1. P6422 TaSi2(0001) on Cmc21 Ag5SbS4(110): r²SCAN+rVV10 with HSE06 band edges (remark: this method failed a lab check: a barrier's change between two metals on one substrate) n-SBH 0.43 eV, p-SBH 1.05 eV
2. crystalline ScZrN2 on amorphous HfO2 with 7 O/nm² between them: r²SCAN with HSE06 band edges (remark: a learned potential made the glass; doubtful) p-SBH 1.799 eV